DFT results

[PBEsol ΔSCF on r2SCAN geometries] 4H-SiC in P63mc, vanadium incorporated on the silicon sublattice complexed with aluminum incorporated on the silicon sublattice, 4H polytype, charge 0, on the Si site with 4 C at 1.89 to 1.90 Å and the Si site with 4 C at 1.88 to 1.89 Å, atom: V with 4 C at 1.88 to 1.94 Å, part of the defect (remark: such values missed their lab check, which had only other elements; less sure, as charge may have moved towards the hole): core-level V 2p binding-energy shift (relative to vanadium (V, which isn't a vacancy) on Si's site at charge +1) = -0.47 eV